First-principles data

BiScSSeTe, 2D sheet
functional: LDA
me*: 0.38 m₀

ordered Sn0.5Ge0.25Si0.25O2 in Pmmm, No. 47
functional: PBE
me*: 0.21 m₀

BN in P-6m2, No. 187, 2D sheet, 2 layers
functional: GLLB-SC
me*: 0.54 m₀

beta-InSe
functional: PBE+D3(BJ)
me*: 0.07 m₀
observed: InSe (phase not stated): electron mass 0.143 m_e

Ga4Al2PN5 in C2
functional: r2SCAN
me*: 0.21 m₀

ordered Al0.75In0.25P in P-43m, No. 215
functional: WC
me*: 0.47 m₀

Ga4AlP2As3 in R3m
functional: LDA
me*: 0.08 m₀

GaS in P63mc, No. 186
functional: RPBE+D3
me*: 0.56 m₀

ordered SnS1.5Se0.5 in Cm, No. 8, 2D sheet, 1 layer
functional: PBEsol+D3(BJ)
remark: doubtful
me*: 0.35 m₀

Al2CdSe4 in C2, No. 5
functional: mBJ
me*: 0.25 m₀

HgCd2S2Se in Cm, No. 8
functional: r2SCAN
me*: 0.08 m₀

ScYF6 in Fm-3m, No. 225
functional: WC
remark: doubtful
me*: 1.98 m₀

Sn2BiNbO6 in R3, sheet, 1 layer
functional: rev-vdW-DF2
me*: 5.12 m₀

MgSrO4 in P21/c, No. 14
functional: LDA
me*: 1.20 m₀

ordered Sc0.6Al0.4N in Immm, No. 71
functional: PBE
me*: 0.33 m₀

Sc2Ga2SiO8 in C2/m
functional: r2SCAN
me*: 0.65 m₀

3R-WS2 in R3m, No. 160, 2D sheet, 2 layers
functional: PBE+D3(BJ)
me*: 0.65 m₀

Al6As2PSb3 in Cm
functional: r2SCAN+rVV10
me*: 0.14 m₀

Al4ScYN6 in Cm, No. 8
functional: PBE
me*: 0.77 m₀

Al4YLa3O12 in Im-3m, No. 229
functional: mBJ
remark: doubtful
me*: 3.84 m₀

ordered Sn0.75Si0.25S2 in C2, No. 5
functional: r2SCAN+rVV10
me*: 0.44 m₀

TiSn2Si3O12 in P2
functional: PBEsol
me*: 0.84 m₀

In3GaN4 in Cm
functional: r2SCAN
me*: 0.05 m₀

ordered AlP0.5As0.5 in Cm, No. 8
functional: r2SCAN
remark: doubtful
me*: 0.32 m₀

SnGeSc2Te5 in Cm
functional: PBE
me*: 0.67 m₀

Na2Zn2CSe in P4mm
functional: PBEsol
me*: 0.12 m₀

TaAlSr2O6 in P4/mcc, No. 124
functional: PBEsol
me*: 0.83 m₀

Sb2OTe2 in C2/m, No. 12, 2D sheet, 2 layers
functional: PBE+D3(BJ)
me*: 1.10 m₀

Sn2HfS6, 2D sheet
functional: AM05
me*: 0.33 m₀

Mg2AsI in R3m, No. 160
functional: PBE
me*: 0.16 m₀

InLiTe2 in I4/mcm, No. 140
functional: PBEsol
me*: 0.20 m₀

InTe in R3m, No. 160, 2D sheet, 3 layers
functional: r2SCAN+D3(BJ)
me*: 0.31 m₀